Simulation summary

Task: estimate the r2SCAN-D4//ωB97X-D3(BJ) result for the gas-phase reaction e + NbH → Nb⁺ + H + 2e (remark: not checked against measurements; an atom's spin-orbit lowering may be too small).
Answer: thermochemical threshold energy at 0 K 9.67 eV